DFT results

According to DFT (PBEsol), orthorhombic Nb3Al5 in Pmmm, #47 has a DOS near E_F (about ±0.2 eV) of 0.518 states/eV per atom. At the DFT (PBE) level, AlNbO4 in P-4m2 (at 5 GPa) (remark: doubtful) shows a harmonic average of the effective mass of holes over crystal directions of 1.080 m_0. At the PET-OMat-S (machine-learned potential) level, trigonal Al2AsSb in P3m1, #156 shows a cell volume per atom of 27 Å^3/atom. According to SCAN, trigonal PbGe2C in P3m1, #156 (at 2 GPa) has a calculated E_g of 0.0 eV.